{"compound": "the transition state of the gas-phase protolysis Ti(CH3)Cl3 + H2O2 → Ti(CH3)(OOH)Cl2 + HCl", "system": "singlet path", "method": "ωB97X-D3(BJ)", "interatomic distance R(Ti-Cl) of the cleaving bond [angstrom]": 2.66, "Mayer bond index of the breaking Ti···Cl bond": 0.49, "interatomic distance R(H-O) of the cleaving bond [angstrom]": 1.36, "Mayer bond index of the breaking H···O bond": 0.28, "d(Ti–O) of the forming bond [angstrom]": 2.01, "Mayer bond order of the developing titanium–oxygen bond": 0.91}
{"compound": "gas-phase insertion Ti(N(CH3)2)2Cl2 + SiF2 → Ti(N(CH3)2)2(SiClF2)Cl", "method": "ωB97X-D3(BJ)", "r(Ti–Cl) of the reacting bond in the first reactant [angstrom]": 2.23, "Ti-Cl Mayer BO (reacting bond, reactant 1)": 1.03, "Ti partial charge in the first reactant (Hirshfeld scheme) [e]": 0.45}